the gas-phase dissociative electron attachment e⁻ + IO → O⁻ + I | CCSD(T)//ωB97X-D3(BJ) (remark: not checked against measurements) | E_th (thermochemical, 0 K) 0.83 eV
gas-phase dissociative ionization e⁻ + i-C3F7CN → i-C3F7 + CN⁺ + 2 e⁻, parent molecule: heptafluoroisobutyronitrile | r2SCAN-D4//ωB97X-D3(BJ) | E_th (thermochemical, 0 K) 18.36 eV
gas-phase dissociative ionization e⁻ + BCl3(SMe2) → BCl2(SMe2)⁺ + Cl + 2 e⁻ | CCSD(T)//ωB97X-D3(BJ) (remark: not checked against measurements) | E_th (thermochemical, 0 K) 10.31 eV
the gas-phase dissociative ionization e⁻ + Mo(PF3)4 → Mo(PF3)3⁺ + PF3 + 2 e⁻ | PBE0-D3(BJ)//ωB97X-D3(BJ) (remark: not checked against measurements) | E_th (thermochemical, 0 K) 9.68 eV
Cl⁻ formation from gaseous AlCl₃(AsH₃) by electron-induced ion-pair dissociation, leaving AlCl₂(AsH₃)⁺ | CCSD(T)//ωB97X-D3(BJ) (remark: not checked against measurements) | E_th (thermochemical, 0 K) 7.94 eV
the gas-phase ion-pair formation e⁻ + HfF(NMe2) → HfF⁺ + NMe2⁻ + e⁻ | B2GP-PLYP-D3(BJ)//ωB97X-D3(BJ) (remark: not checked against measurements) | E_th (thermochemical, 0 K) 10.71 eV
the gas-phase dissociative electron attachment e⁻ + SeHEt → SeEt + H⁻ | r2SCAN-D4//ωB97X-D3(BJ) (remark: not checked against measurements) | E_th (thermochemical, 0 K) 2.48 eV
CrBr₂⁺ + O + 2e⁻ channel in electron ionization of gaseous CrOBr₂ | r2SCAN-D4//ωB97X-D3(BJ) (remark: not checked against measurements) | E_th (thermochemical, 0 K) 14.22 eV